We ran the study of doping limits (r2SCAN+rVV10, against HSE06's band edges) on AgCuGa2Te2Se2 (space group C2) and found that its CBM energy minus n-type Fermi-level pinning energy is 0.57 eV, its p-type Fermi-level pinning energy above the valence-band maximum is -0.10 eV and its lower of the n-type and p-type doping limits is -0.10 eV.